formula	case	theory	remark	result
amorphous InGaZnO4 with a surface OH density of 6.9 nm⁻²	F atom (bonded to Ga of the surface; accepting an H bond from O) of reacted NF3 (split into FNO (with O from the slab, with no bond to the surface), F (on Ga and Zn) and F (on Ga)), adsorbed at an areal density of 0.86/nm²	r2SCAN+rVV10	one small patch, and a learned potential made the glass; the surface is metastable, as it has a lower form; other products may be lower	bond length between adsorbate F and surface Ga 1.80 Å; acceptor···H separation in the H bond accepted from O–H 2.09 Å; height along the surface normal, measured from the adsorbate-free slab's topmost heavy atom 0.3 Å
α-cristobalite SiO2(101) with 4.9 single silanols per nm²	F atom (bonded to Ga; accepting an H bond from O; one of 2 alike) of intact adsorbed GaF3, coverage 0.61 per nm²	r2SCAN+rVV10	-	length of the F–Ga bond 1.76 Å; acceptor···H separation in the H bond accepted from O–H 1.73 Å; height along the surface normal, measured from the adsorbate-free slab's topmost heavy atom 1.7 Å